DFT results

Formula & Symmetry & Method & Remark & net magnetization [μB per atom] \\
\hline
PuCo2B2 & I4/mmm & DFT-r2SCAN & - & 1.0 \\
TiV$_{15}$O$_{24}$ & P1, No. 1 & r2SCAN+U & the magnetic order is undecided & 0.1 \\
Tl3SiTe3 & P-1 & r2SCAN+rVV10 & - & 0.0 \\
Al$_{2}$BiSb & I$\bar{4}$2d, No. 122 & optB86b-vdW & - & 0.0 \\
AlGeTe & R$\bar{3}$m, No. 166 & vdW-DF-cx & - & 0.0 \\
NbMn2NiP2 & Pmc21 & DFT-r2SCAN & - & 0.6 \\
HfV$_{3}$O$_{9}$ & Cc, No. 9 & DFT-HSE06 & the magnetic order is undecided & 0.1 \\
Sb2S & C2/m & vdW-DF-cx & - & 0.0 \\
BeAl$_{2}$SiN$_{4}$ & Pmn2$_{1}$, No. 31 & DFT-HSE06 & - & 0.0 \\
Cs2VF6 & Cmcm & r2SCAN+U & the magnetic order is undecided & 0.1 \\
Hf$_{5}$Co & Cmcm, No. 63 & DFT-r2SCAN & - & 0.0 \\
TiVO$_{4}$ & C222$_{1}$, No. 20 & DFT-HSE06 & - & 0.2 \\